First-principles data

- baddeleyite (O₂Zr), lanthanum-hydrogen pair (La(Zr)–Hᵢ), charge -1, spin 1/2, about C1 symmetry, nucleus: La with 7 O at 2.26 to 2.46 Å, part of the defect, 3.61 Å from the atom with the most spin: DD-PBE0 on HSE06 geometries (remark: this charge is never the stable one) local spin population from Voronoi analysis 0.006 electrons
- rutile TiO2 (P42/mnm), Ru on Ti's site, net spin 3 μB at charge +1 and 2 μB at charge 0, in a metastable form at charge +1: HSE06 + one-dimensional multiphonon theory (remark: depends on the cell's size; the host also self-traps holes; other routes probably dominate; such values missed their lab check badly, and real capture can be far faster) direct nonradiative multiphonon hole capture cross section at T = 300 K, initial charge state 0 1.2e-20 cm², direct nonradiative multiphonon hole capture cross section at T = 150 K, initial charge state 0 8.2e-21 cm², direct nonradiative multiphonon hole capture cross section at T = 450 K, initial charge state 0 1.9e-20 cm², hole capture coefficient Cp at 300 K by direct multiphonon capture, initial charge state 0 8.5e-14 cm³/s, Ea of the hole-capture cross-section σp(T) around 300 K (initial charge state q = 0) 0.03 eV
- amorphous phase of InGaZnO₄ (3 K/ps quench), O atom (neighbours In at 2.08 Å (which has 5 O), In at 2.10 Å (4 O), In at 2.17 Å (6 O); 2.85 Å from the defect) at an O vacancy (charge 0; the missing O was bonded to 1 In, 1 Ga and 2 Zn; nearest metals Ga at 1.7 Å, Zn at 1.7 Å, In at 2.6 Å, Zn at 2.8 Å and Ga at 3.7 Å), 1 eV broadening, energy scale calibrated to ZnO's measured peak: r2SCAN with half a core hole (remark: such values missed their lab check; a learned potential made the glass) onset energy of the oxygen K-edge NEXAFS spectrum at the 0.25 Mb level 530.92 eV, centroid energy of the O K-edge absorption spectrum between 528 and 548 eV 538.07 eV, O K-edge NEXAFS peak position (1st of 3) 533.1 eV, O K-edge photoabsorption peak location (no. 2 of 3) 538.6 eV, O K-edge XANES peak position (peak 3 of 3) 546.3 eV
- HfZrO4 (Pc), C on O's site next to W on Hf's site, polar orthorhombic phase, Hf and Zr in alternate (001) planes, charge 0, on the O site with 2 Hf at 2.04 to 2.13 Å and 1 Zr at 2.17 Å, atom: C with 1 W at 1.78 Å, 1 Hf at 2.28 Å and 1 Zr at 2.31 Å, part of the defect: PBEsol ΔSCF on r2SCAN geometries (remark: such values missed their lab check) C 1s core-level binding energy shift relative to substitutional C on the O site in charge state -2 1.65 eV
- epi-Si₀.₅Ge₀.₅ on (001) Si with no strain relaxation, Si atom (bonded to 3 Si at 2.36 to 2.60 Å and 1 Ge at 2.41 Å; 2.1 Å from the defect's centre; 0.5 Å into the Si from the interface) at a Ge vacancy (charge -2; 0.7 Å into the Si0.5Ge0.5 from the interface) in a stack: r2SCAN ΔSCF on HSE06 geometries (remark: atoms' shifts narrowly missed their lab check; one small model of the interface; the frozen core made Si's shifts 12% too large in test molecules; includes this model's interface dipole) EB(Si 2p) − ⟨EB⟩(Si 2p inside defect-free Si₀.₅Ge₀.₅) -0.71 eV
- Ga-doped monoclinic ZrO₂ (P21/c) with Ga on 12.5% of cation sites and charge-compensating vacancies on 3.12% of O sites, clamped to the polar phase's (111) plane at +2% biaxial strain, in its own lowest orientation, one quasi-random Zr28Ga4O62 cell: DFT (PBEsol) (remark: not checked against measurements; the polar phase is strongly distorted) energy above the polar Pca2_1 film 3.6 meV per formula unit
- GaN, manganese-vacancy pair (Mn(Ga)–V(Ga)), charge -3, spin 2, about Cs symmetry, nucleus: Ga with 4 N at 1.90 to 1.95 Å, 3.23 Å from the atom with the most spin: DD-PBE0 on HSE06 geometries (remark: may be spin-contaminated; the isotropic part lacks core polarization) A_iso(⁶⁹Ga) 18.0 MHz, Ga-69 dipolar hyperfine constant A_dip (A∥ = A_iso + 2A_dip) 1.01 MHz
- the gas-phase protolysis Ir(acac)(CO)2 + PH3 → Ir(PH2)(CO)2 + Hacac, Hacac: acetylacetone (enol), acac: acetylacetonate: ωB97X-D3(BJ) Δ‡S at 298 K and 1 bar (singlet PES, referenced to separated reactants) -134.3 J/(mol K), ZPE contribution to ΔH‡ relative to the separated reactants on the singlet surface -2.7 kJ mol⁻¹
- amorphous In-Zn oxide (In:Zn = 2:1), H atom (neighbours Zn at 1.73 Å (which has 4 O), In at 1.83 Å (4 O); nearest O at 2.24 and 2.63 Å) at an O vacancy with one H 2.6 Å away (charge 0; as H on metal; the missing O was bonded to 3 In and 1 Zn; the metals nearest to the vacant site are In at 1.8 Å, Zn at 1.9 Å, In at 2.2 Å, In at 2.7 Å and In at 3.4 Å): r2SCAN meta-GGA (remark: a learned potential made the glass; the structure isn't a minimum in HSE06; it may ionize in a larger cell; this form is never the stable one in HSE06) local s spin magnetization inside the PAW sphere 0.014 electrons
- a shorted capacitor of wurtzite AlN (0001) on Pt(111) and under Ti-ended TiN(111), 8 cation planes thick, fcc Pt and rock-salt TiN strained to fit the film, abrupt single-domain model, polarized toward the top interface, at the interface that the polarization points away from: r2SCAN+rVV10 (remark: not checked against measurements; an electrode reconstructed) interface distance d from the film's terminal cations to the electrode's first atomic layer 2.63 Å, buckling of the interfacial electrode plane 0.33 Å, Q_Bader/A of the electrode's nearer half 1.22 e/nm², mean N Bader charge (outermost N sites of the film) -1.96 e, maximum vertical offset Δz of the film's N from its outermost cations (positive toward the electrode) 0.52 Å
- ZrPtGa (P-62m): HSE06 hybrid DFT (remark: not checked against measurements; the lattice has imaginary phonons at 295 K in one or more functionals) specific Sharvin conductance, (0001) plane 0.529 ×10¹⁵ S/m², specific Sharvin conductance, (101̄0) plane 0.0579 ×10¹⁵ S/m², specific Sharvin conductance, (112̄0) plane 0.0575 ×10¹⁵ S/m², specific Sharvin conductance, (101̄1) plane 0.457 ×10¹⁵ S/m², average Sharvin conductance per unit area over all plane orientations 0.269 ×10¹⁵ S/m²
- intermediate in the aqueous cleavage of the Si-O bond of Si(OSiH3)2(CH3)-OSiH3 (a cluster model of a low-k organosilicate) by water (helped by acetic acid), 3 further explicit waters, etchant at 1 mol/L, associative path; at this point: adduct: B3LYP-D4/C-PCM Si–O_LG distance (LG: leaving group) 1.731 Å